crystal  symmetry  case  expt.  method  result
Sc8Pt4Cu2ZnCd  P2/m  -2.4% biaxial strain in the (001) plane, other dimensions held  -  r2SCAN meta-GGA  average nearest-neighbor distance ⟨d_NN⟩ 2.751 Å; shortest Pt–neighbor distance in the first coordination shell 2.735 Å; d_max from Pt to its first coordination shell 3.291 Å
ScBiO₄  Cmmm  (010) in-plane biaxial strain of +0.5%  -  GGA-PBEsol  photon energy at which the absorption coefficient reaches 10 μm⁻¹ 2.072 eV; reflectivity R(λ = 589 nm) 21.53 %; real refractive index (589 nm) 2.629; extinction coefficient k at 589 nm 0.482; real refractive index (193 nm) 2.091; extinction coefficient k at 193 nm 1.523
aluminum monoselenide  -  freestanding sheet, -2% equibiaxial in-plane strain  -  rev-vdW-DF2  electron affinity (EA) 4.05 eV
zircon lutetium orthovanadate  -  (001) in-plane biaxial strain of -1.5%  unstrained LuVO4 (I41/amd): band gap = 3.8 eV (single crystal)  HSE06 hybrid DFT  theoretical E_g (direct) 4.543 eV; harmonic average of the effective mass of holes over crystal directions 4.293 m_e; energy difference ΔE with respect to the unstrained lattice 5.176 meV/atom; half-trace of the in-plane stress tensor (compression negative) -4.266 GPa
HfS₂Br₂  C2/m  (001) in-plane biaxial strain of +3%  -  DFT-LDA  theoretical E_g (direct) 1.467 eV
CsCdCoH6  P312  -  -  PBEsol+DMFT  largest long-lived d-shell local moment in the paramagnetic state 0.000 μ_B; largest instantaneous d-shell magnetic moment 1.187 μ_B
KNa₃I₄  Cmmm  -  -  CAM-B3LYP  theoretical band gap 7.38 eV
LiScRhPt  F4̄3m  -  -  GGA-PBEsol  compression modulus 135 GPa